Computed values

formula, space group, system, functional, remark, result
Al2S2Te, I41md, -, r2SCAN, -, average electron effective mass 0.52 m₀
ordered PbSe0.25Te0.75, No. 65, -, r2SCAN, -, cell volume per atom 33.5 Å3/atom
InTl2KF4, No. 6, -, PBEsol, -, cell volume per atom 20.5 Å3/atom
In2WO6, P-31m, -, HSE06, -, largest normal-mode wavenumber at the simulation cell's Brillouin-zone center 854.9 1/cm
ZnCu2SiSSe3, No. 8, -, HSE06, without LO-TO splitting, highest phonon wavenumber at q = 0 (without LO–TO splitting) 472 1/cm
Ag2GaSn, P4/mmm, -, r2SCAN, -, cell volume per atom 19.4 Å3/atom
ZnRhTi, No. 99, -, HSE06, -, "near-Fermi-level density of states (DOS, window half-width ≈ 0.2 eV) 0.208 states/eV per atom"
MnP-type NiSi, Pnma, +2% biaxial strain in the (100) plane, PBEsol, doubtful, elastic strain energy 8.447 meV per atom
CuCr2MnN, No. 123, -, HSE06, -, total magnetic moment per atom 2.21 μB/atom
FeHfF6, R-3m, -, r2SCAN+rVV10, -, cell volume per atom 16.5 Å3/atom
Ba4Si2Se3S5, P1, -, PBEsol, -, compression modulus 30 GPa
CsRbAgSb, Ama2, "+3% biaxial strain in the (001) plane, other dimensions held", PBEsol, doubtful, static dielectric constant ε_0 13.7
ZnIr2Y, No. 160, fixed YCo2Zn cell, r2SCAN, without LO-TO splitting, highest phonon wavenumber at q = 0 (without LO–TO splitting) 256 1/cm
ZrTiPd2Si4, P4mm, -, PET-OMAD-S (machine-learned potential), -, ΔE_f -0.68 eV/atom
RuInLiH6, No. 149, -, HSE06, -, theoretical band gap 2.94 eV
AgSrO2, No. 123, -0.8% [001] uniaxial strain, LDA, -, lowest zone-center optical phonon frequency (negative if imaginary) 83.06 1/cm